crystal & space group & system & functional & elastic-constant Debye temperature T$_{D}$ [K] & measured \\
\hline
CrIr$_{5}$ & Cmmm & - & DFT-PBEsol & 469.2 & - \\
CsH$_{2}$PO$_{3}$S & Cm & - & DFT-PBEsol & 266.8 & - \\
AgZn$_{2}$InSe$_{4}$ & I$\bar{4}$2m & - & DFT-PBEsol & 218.8 & - \\
Mg$_{3}$ZnTi$_{2}$O$_{8}$ & R$\bar{3}$m & - & DFT-PBEsol & 654.2 & - \\
KHI$_{2}$ & I4/mcm & - & DFT-PBEsol & 128.6 & - \\
CoNi$_{3}$Al$_{8}$ & Pm$\bar{3}$m & - & DFT-HSE06 & 464.2 & - \\
K3NaN4Br2 & Cm & - & DFT-PBEsol & 216.1 & - \\
LiCd$_{2}$InS$_{4}$ & I$\bar{4}$2m & - & HISS & 251.3 & - \\
BaZrP$_{2}$ & R$\bar{3}$m & - & DFT-PBEsol & 341.5 & - \\
MgCu$_{2}$SnOSe$_{3}$ & Cm & - & DFT-PBEsol & 236.5 & - \\
NbRhIr$_{2}$ & P4/mmm & - & DFT (LDA) & 479.4 & - \\
SnHg4Se5 & I-4 & - & DFT-PBEsol & 58.13 & - \\
PbHgSeTe & Cm & - & DFT-PBEsol & 117.5 & - \\
LaAuGa & Imm2 & - & PET-OMat-S (machine-learned potential) & 218.4 & - \\
CsLuSeTe & R3m & - & DFT-PBEsol & 187.3 & - \\
SiO$_{2}$ (silicon dioxide) & Cc & - & DFT-PBEsol & 424.0 & SiO2 (amorphous): Debye temperature 498.5 K (298 K, from elastic constants, ultrasonic pulse) \\
LaNiCuGa & R3m & - & DFT-PBEsol & 269.7 & - \\
Cr$_{2}$Sn & I4/mmm & - & DFT-HSE06 & 477.9 & - \\
In$_{4}$NP$_{2}$As & Cm & - & GFN1-xTB (tight binding) & 234.3 & - \\
TaRuAl & Imma & - & DFT-PBEsol & 372.3 & - \\
Sc$_{6}$YGaO$_{12}$ & R$\bar{3}$ & - & SevenNet-l3i5+D3(BJ) (machine-learned potential) & 586.3 & - \\
WNi$_{2}$ & P6/mmm & - & DFT-r2SCAN & 399.0 & - \\
arsenopyrite (iron sulfarsenide) & - & under 4.5 GPa & DFT-PBEsol & 628.1 & - \\
Ti$_{5}$Au & Cmmm & - & DFT-PBEsol & 267.1 & - \\
GdGa$_{3}$O$_{6}$ & C2/m & - & SevenNet-0 (machine-learned potential) & 423.2 & - \\
KBeAs & P$\bar{6}$m2 & - & DFT-PBEsol & 375.0 & - \\
Pb$_{3}$Zn$_{2}$HgTe$_{6}$ & C2/m & - & DFT-PBEsol & 153.3 & - \\
Cd2Zn3SSe4 & Cm & - & MACE-MPA-0 (machine-learned potential) & 226.4 & - \\
Sr$_{3}$S$_{2}$Se & P$\bar{3}$m1 & - & DFT (LDA) & 318.7 & - \\
IrAsS & Pca2$_{1}$ & - & DFT-PBEsol & 444.2 & - \\
GaAsO$_{3}$ & R3m & - & DFT-PBEsol & 294.2 & - \\
Cs$_{2}$KNaOI$_{2}$ & Immm & - & MACE-MPA-0 (machine-learned potential) & 125.7 & - \\